Simulation summary

Crystal; Space group; System; Method; Result; lab value
Na₃H₂At; I4/mmm, No. 139; -; r2SCAN+rVV10; formation energy from the elements -0.67 eV atom⁻¹; -
ordered PbS₀.₆Se₀.₄; R-3m, No. 166; -4.5% uniaxial deformation along [0001], cell otherwise fixed; DFT (r2SCAN); "mean nearest-neighbour distance 2.975 angstrom; shortest S nearest-neighbour distance 2.951 angstrom; maximum first-shell S–neighbour separation r_max 2.956 angstrom"; -
Cu₂ZnZrS₂Te₂; Fmm2, No. 42; at a pressure of 4 GPa; DFT (r2SCAN); "density ρ 5.795 g/cm³; mean nearest-neighbour distance 2.386 angstrom; average of the 4 shortest interatomic distances from the Zr site 2.601 angstrom"; -
Pb4SSe2Te; P4/mmm; -; DFT (LDA); wavenumber of the lowest-lying optical phonon at the Brillouin zone centre (negative if imaginary) -46.38 cm-1; -
Zn₂Al₂Se₅; P-3m1, No. 164; -; SCAN; harmonic mean of the directional hole effective masses 0.594 m0; -
θ-Al₂O₃; -; -1% uniaxial deformation along [010]; DFT-PBEsol; "wavenumber of the lowest-lying optical phonon at the Brillouin zone centre (negative if imaginary) 183.0 cm-1; mean electronic dielectric constant ε∞ 3.199; orientationally averaged refractive index in the long-wavelength limit 1.788"; "unstrained Al2O3 (R-3c): electronic permittivity 3.1 (single crystal, 300 K); unstrained Al2O3 (sapphire, R-3c): refractive index 1.76 (visible)"
ScPtZn; P-62m, No. 189; -; BEEF-vdW; average volume per atom 17.9 A^3/atom; -
Cs₂KAt₃; P-3m1, No. 164; -; DFT-PBEsol; average volume per atom 54.8 A^3/atom; -